Simulation summary

EuScAs (space group I4/mmm, tetragonal)
functional: r²SCAN
europium 5d density of states at the Fermi energy per eV per europium atom: 0.48
europium 4f density of states at the Fermi energy per eV per europium atom: 0.39
scandium 3d density of states at the Fermi energy per eV per scandium atom: 0.59
arsenic 4s density of states at the Fermi energy per eV per arsenic atom: 0.004
arsenic 4p density of states at the Fermi energy per eV per arsenic atom: 0.054

Ti8C3ON4 (space group R-3m, rhombohedral)
functional: r²SCAN
titanium 3d density of states at the Fermi energy per eV per titanium atom: 0.57
carbon 2p density of states at the Fermi energy per eV per carbon atom: 0.089
oxygen 2p density of states at the Fermi energy per eV per oxygen atom: 0.094
nitrogen 2p density of states at the Fermi energy per eV per nitrogen atom: 0.089

AgZr4S8 (space group R-3m, rhombohedral)
functional: r²SCAN
silver 4d density of states at the Fermi energy per eV per silver atom: 0.046
zirconium 4d density of states at the Fermi energy per eV per zirconium atom: 0.99
sulfur 3p density of states at the Fermi energy per eV per sulfur atom: 0.12

Ti2Au3Zn (space group P-3m1, trigonal)
functional: r²SCAN
titanium 3d density of states at the Fermi energy per eV per titanium atom: 1.19
gold 5d density of states at the Fermi energy per eV per gold atom: 0.11
zinc 3d density of states at the Fermi energy per eV per zinc atom: 0.006

Zr2TiNi2Pd2As4 (space group Pm, monoclinic)
functional: r²SCAN
zirconium 4d density of states at the Fermi energy per eV per zirconium atom: 0.24
titanium 3d density of states at the Fermi energy per eV per titanium atom: 0.43
nickel 3d density of states at the Fermi energy per eV per nickel atom: 0.19
palladium 4d density of states at the Fermi energy per eV per palladium atom: 0.081
arsenic 4s density of states at the Fermi energy per eV per arsenic atom: 0.005
arsenic 4p density of states at the Fermi energy per eV per arsenic atom: 0.072

Hf4IrBi2 (space group I4/mcm, tetragonal)
functional: r²SCAN
hafnium 5d density of states at the Fermi energy per eV per hafnium atom: 0.52
iridium 5d density of states at the Fermi energy per eV per iridium atom: 0.24
bismuth 6s density of states at the Fermi energy per eV per bismuth atom: 0.004
bismuth 6p density of states at the Fermi energy per eV per bismuth atom: 0.049

Pd4InGa3 (space group R3, rhombohedral)
functional: r²SCAN
palladium 4d density of states at the Fermi energy per eV per palladium atom: 0.18
indium 5s density of states at the Fermi energy per eV per indium atom: 0.074
indium 5p density of states at the Fermi energy per eV per indium atom: 0.23
gallium 4s density of states at the Fermi energy per eV per gallium atom: 0.079
gallium 4p density of states at the Fermi energy per eV per gallium atom: 0.27

CaMg5Ni2 (space group Immm, orthorhombic)
functional: r²SCAN
calcium 3d density of states at the Fermi energy per eV per calcium atom: 0.61
nickel 3d density of states at the Fermi energy per eV per nickel atom: 0.54